Simulation summary

[PBEsol] AgTlS [Pnma, no. 62], (010) surface plane, 4.3 Å thick layer: average distance from each atom to its closest neighbor = 2.548 Å, film thickness measured between the outermost atomic centers = 3.751 Å, min. internuclear distance = 2.390 Å
[r2SCAN+SOC] Ag4CuZn5 [P4/mmm], (110) surface, 8.3 Å film (remark: doubtful): electronic density of states near the Fermi level (within about 0.2 eV) = 0.207 states/eV per atom
[r2SCAN+SOC] hexagonal Ti3Sn, (10-11) surface plane, 3.4 Å thick layer: surface formation energy = 1.94 J/m^2
[r2SCAN] MnAu5Al [P4/mmm, no. 123], neutral manganese-site vacancy, 28 atoms per supercell: mean outward NN displacement Δr around the defect = -0.028 Å, displacement d_max of the most displaced host atom = 0.046 Å
[r2SCAN] V8Sn, (101) film, about 12 Å thick ({310} on the underlying cubic axes), with Si for the outermost Sn: calculated E_gap = 0.00 eV
[HSE06] Mg2AuGaSe4 [I-42m, no. 121]: volume per atom = 25.4 Å^3/atom
[HSE06] Mg4AgGa5 [P4/mmm, no. 123], (110) surface plane, 8.5 Å thick layer: calculated E_gap = 0.00 eV
[PET-MAD-S 1.6 (machine-learned potential)] CsAcCl4 [Fd-3m]: isotropic Poisson ratio (VRH) = 0.373, polycrystalline longitudinal elastic wave velocity v_l = 2.988 km s⁻¹, transverse sound velocity v_t of the polycrystalline aggregate = 1.345 km s⁻¹, Debye temperature (elastic) = 138.8 K